| compound | symmetry | functional | result |
|---|---|---|---|
| Nb7Zr | R-3m, #166 | DFT (r2SCAN) | nearest neighbours (Nb–Nb) 2.80 Å; nearest neighbours (Zr–Nb) 2.89 Å |
| Ca2AgZnN | P21/m | DFT (r2SCAN) | states at the Fermi level 0.33 per eV per atom |